Computed values

compound & space group & functional & hole mass (along b) [m_e] \\
\hline
monoclinic ScSnF7 & P21/c & r2SCAN & 40 \\